First-principles data

Q: What does r2SCAN give for Hf2Ti2In2AlGa in Pmm2 (superlattice with a 2 + 2 repeat)?
A: The mean distance from Ga to its 12 nearest neighbours is 2.888 Å.